InSb (indium(III) antimonide) (space group F-43m), substitutional Zn on the In site at the (111) intrinsic stacking fault, charge -1 by HSE06 on r2SCAN geometries (VASP) (remark: not checked against measurements; uncertain by about 0.005 eV from the potential step across the fault) → dopant segregation energy at the site closest to the fault plane, taken from the side of the polar fault with the lower dopant energy, negative values meaning segregation is favored 0.031 eV, dopant segregation energy at the most favorable site near the fault, taken from the side of the polar fault with the lower dopant energy, negative values meaning segregation is favored 0.014 eV